DFT results

compound, case, theory, energy of substitution [eV]
tetragonal scheelite bismuth orthovanadate, "silver atom occupying a bismuth lattice site (Ag_Bi), 1 in 4", r2SCAN, 5.04